DFT results

Within r2SCAN+rVV10, Co2FeAl (I4/mmm) is found to have a V/N of 11 Å³/atom. Within r²SCAN, a (100) slab of Ca-Ag compound Ca3Ag2 (P4/mbm, tetragonal) (4.0 Å thin film) is found to have a surface energy per unit area of 0.7 J/m². ordered Mg0.5Hg0.5O (001) (C2/c, monoclinic) (5.3 Å thin film) was studied in LDA, where its ionization potential equals 6.1 eV. sodium manganese pyrophosphate (P-1, triclinic) was studied in HSE03, where its computed largest spacing between adjacent energy levels near the Fermi level equals 4.692 eV, its computed gap between the highest occupied and lowest unoccupied levels equals 4.692 eV and its maximum local spin moment equals 4.459 Bohr magnetons. Within GGA-PBEsol, Sn substituting for In in Ti3Cu4In (P4/mmm) (1 in 4) is found to have a density of states N(E) averaged over approximately EF ± 0.4 eV of 0.853 states/eV per atom, a spin polarisation of the electronic states near the Fermi level of 4.68 %, a cell spin magnetic moment of 7.346 Bohr magnetons and a maximum local spin moment of 0.713 Bohr magnetons. A (100) slab of Y-Rh-Sn compound YRh2Sn (I4/mmm, tetragonal) (8.9 Å thin film) was studied in LDA (remark: doubtful: it includes the strain energy of another functional's geometry), where its surface energy per unit area equals 1.5 J/m². A (11-20) slab of Ca-Mg-Au-In compound CaMgAu4In2 (R-3m, rhombohedral) (11.9 Å thin film) was studied in HSE, where its work function Φ equals 4.0 eV. A (110) slab of Ru-Ni-Cu-Al compound RuNiCuAl2 (I4mm, tetragonal) (4.2 Å thin film) was studied in HISS, where its computed electronic band gap equals 0.0 eV.